Calculated properties

ωB97M-V//r2SCAN+rVV10 run on adsorbed H2Se on amorphous SiO2 at an OH coverage of 4.1 groups per nm², molecularly adsorbed at 0.69 per nm² (remark: the same calculation in r2SCAN+rVV10 missed its lab check; one small patch, and a learned potential made the glass; the surface is metastable, as it has a lower form) finished: adsorption energy E_ads (negative = exothermic) = -0.47 eV
HSE06-D3//r2SCAN+rVV10 run on SiMe3Cl adsorbed on fluorinated wurtzite ZnO(10-10), with 11.9 F per nm², molecularly adsorbed at 0.75 per nm² (remark: not checked against measurements; the surface is metastable, as it has a lower form; at best metastable, as a reacted form is lower in r2SCAN+rVV10; a bond of the surface opens) finished: adsorption energy E_ads (negative = exothermic) = -0.77 eV
ωB97M-V//r2SCAN+rVV10 run on octafluorocyclobutane adsorbed on bare rutile TiO2(110), molecularly adsorbed at 0.87 per nm² (remark: not checked against measurements; depends on the slab's thickness) finished: adsorption energy E_ads (negative = exothermic) = -0.65 eV
r2SCAN+rVV10//rev-vdW-DF2 run on NH3 adsorbed on Mo(110) precovered with 6.2 Br per nm², 1.12 nm² cell (remark: the same calculation in rev-vdW-DF2 missed its lab check on clean surfaces) finished: E_ads (negative if bound) = -1.21 eV, adsorption energy difference from the bare surface (positive if weaker) = 0.00 eV
r2SCAN+rVV10//rev-vdW-DF2 run on HCHO adsorbed on Ni/Si-terminated NiSi(111) (remark: the same calculation in rev-vdW-DF2 missed its lab check) finished: E_ads (negative if bound) = -2.52 eV, formation energy relative to CH4(g), H2O(g) and H2(g) = 0.09 eV
ωB97M-V//r2SCAN+rVV10 run on HNEtMe adsorbed on amorphous HfO2 with 6.7 OH per nm², molecularly adsorbed at 0.84 per nm² (remark: not checked against measurements; one small patch, and a learned potential made the glass) finished: adsorption energy E_ads (negative = exothermic) = -1.48 eV
HSE06-D3//r2SCAN+rVV10 run on atomic N adsorbed on bare bixbyite Y2O3(111), θ = 0.52 nm⁻² (remark: not checked against measurements) finished: adsorption energy E_ads (negative = exothermic) = -2.00 eV, adsorption energy relative to ½ N2 = 2.91 eV
RPBE-D3//r2SCAN+rVV10 run on Co(CO)3(NO) on fluorinated alpha-Al2O3(0001) with 15.3 bridge-bonded F per nm², molecularly adsorbed at 0.73 per nm² (remark: not checked against measurements) finished: adsorption energy E_ads (negative = exothermic) = -0.37 eV
RPBE//rev-vdW-DF2 run on SiF4 on the (111) surface of iridium (remark: the same calculation in rev-vdW-DF2 missed its lab check) finished: E_ads (negative if bound) = 0.12 eV, formation energy relative to HF(g), SiH4(g) and H2(g) = -4.51 eV
rev-vdW-DF2//r2SCAN+rVV10 run on Ta(NtBu)(NEt2)3 adsorbed on Si(100)-(2×1), with one H on each dimer atom, molecularly adsorbed at 0.42 per nm² (remark: not checked against measurements) finished: adsorption energy E_ads (negative = exothermic) = -0.72 eV
optB88-vdW//rev-vdW-DF2 run on Ru(dmpd)2 adsorbed on Ru(0001) precovered with 7.5 O per nm², 1.59 nm² cell, dmpd: 2,4-dimethylpentadienyl (remark: the same calculation in rev-vdW-DF2 missed its lab check on clean surfaces) finished: E_ads (negative if bound) = -1.32 eV, adsorption energy difference from the bare surface (positive if weaker) = -0.21 eV
ωB97M-V//r2SCAN+rVV10 run on CH3CH2SH on pristine GaN(10-10), molecularly adsorbed at 1.01 per nm² (remark: not checked against measurements; at best metastable, as a reacted form is lower in r2SCAN+rVV10) finished: adsorption energy E_ads (negative = exothermic) = -1.28 eV
RPBE//rev-vdW-DF2 run on H2 adsorbate on the Rh(211) slab with a pre-existing adlayer of 2.2 Cp rings/nm², 1.78 nm² of surface per periodic cell (remark: the same calculation in rev-vdW-DF2 missed its lab check on clean surfaces; the layer rearranges into a higher form than its reference, and a lower one may exist; it may split as it lands) finished: E_ads (negative if bound) = 0.00 eV
r2SCAN+rVV10 run on adsorbed HCl on β-Si3N4(0001) with surface densities of 6.0 nm⁻² NH2 and 6.0 nm⁻² NH, molecularly adsorbed at 0.67 per nm² (remark: not checked against measurements; at best metastable, as a reacted form is lower in r2SCAN+rVV10) finished: adsorption energy E_ads (negative = exothermic) = -0.14 eV
r2SCAN+rVV10 in VASP run on AlMe3 adsorbed on zinc-blende ZnS(110), with one H2S for each top Zn, a third of them split into SH and H, molecularly adsorbed at 0.82 per nm² (remark: not checked against measurements; counts from the monomer, though the vapour can be largely dimers) finished: adsorption energy E_ads (negative = exothermic) = -0.98 eV
RPBE-D3//r2SCAN+rVV10 run on ZrCl4 adsorbed on bare amorphous InGaZnO4, coverage 0.86 per nm², intact (remark: not checked against measurements; one small patch, and a learned potential made the glass) finished: adsorption energy E_ads (negative = exothermic) = -2.79 eV